DFT results

GaAs(110) surface terminated by one OH per top-layer Ga and one H per top-layer As, reaction O-H* + SiH3(NiPr2) → O-SiH3* + HNiPr2 (first ligand exchange), 1.35 nm² cell
functional: r2SCAN+rVV10
d(Si-O) of the new bond, product: 1.62 Å